1. CaCu9Ge4 (I4/mcm): r²SCAN ρλ along the worst axis 30.5 ×10⁻¹⁶ Ω m²
2. AlAs3S5Cl4 (P2_1/m): r2SCAN + spin-orbit coupling spin-orbit-induced spin splitting in the valence band 0.00 meV, k-linear spin-splitting coefficient of the valence band 0.00 eV Å, CB spin splitting 0.00 meV, conduction-band spin-splitting coefficient α 0.00 eV Å
3. CaSiTeO6 (P312): r²SCAN Pugh's ductility index (B/G) 1.83, speed of longitudinal sound waves 7.02 km s⁻¹, transverse sound velocity 3.95 km s⁻¹, average sound velocity 4.39 km s⁻¹, Debye temperature T_D 574 K, minimum lattice thermal conductivity 1.6 W m⁻¹ K⁻¹
4. Cs2KInH6 (Fm-3m): r2SCAN shifted to the HSE06 gap direct absorption edge (α = 10 μm⁻¹) 4.91 eV, absorption coefficient at 589 nm from direct transitions 0.00 per μm, ideal solar conversion efficiency of a 0.5 micron thick PV cell without phonon-assisted absorption 0.3 %
5. Ta8Nb5 (P-1): r²SCAN formation energy per atom -0.01 eV/atom
6. Tl2SrPuS4 (P2/m): r2SCAN+rVV10 net magnetic moment μ 0.00 μ_B/atom
7. Ba6As3Se (P2_1/c): r2SCAN+rVV10 theoretical electronic band gap 0.00 eV
8. Sn2H3CPO3Cl2 (P-1): r2SCAN+rVV10 formation energy per atom -1.23 eV/atom
9. Hf3Pd2Zn (P4mm): r²SCAN bare conduction-electron plasma energy E_p 3.18 eV, minimum unscreened plasma energy over polarizations 2.35 eV, lowest bulk plasmon energy 13.18 eV, percentage of solar radiation absorbed by an opaque slab 43 %, luminous transmittance of a 10 nm thick film 27 %, spectral width of the indefinite-permittivity range 0.00 eV
10. MgFe2(PO4)2 (P1): r2SCAN+U energy above the convex hull 37 meV per atom, mass density 3.64 g/cm3
11. V2Pt9Ga (P4/mmm): r²SCAN ρλ along the worst axis 28.7 ×10⁻¹⁶ Ω m²
12. Fe2P-type Mn2P (P-62m): r²SCAN lightness in the CIE L*a*b* color space 77, CIE a* 0.00, CIELAB b* (+ yellow, − blue) 5, CIE 1976 a,b chroma 6